DFT results

1. Fe₂Co₂Pd₃Ni [P2/m], -1.6% (001) biaxial strain: PW91 density of states within about 0.2 eV of the Fermi energy 0.860 states/eV per atom, spin polarization near the Fermi level -69.49 %, max. atomic spin moment ms 3.034 μ_B, ΔE vs. the undeformed cell 7.429 meV/atom, average in-plane stress (tensile positive) -6.352 GPa
2. TaWCN [P3m1]: GGA-PBEsol density of states within about 0.2 eV of the Fermi energy 0.224 states/eV per atom, average Fermi velocity 4.406 10⁵ m/s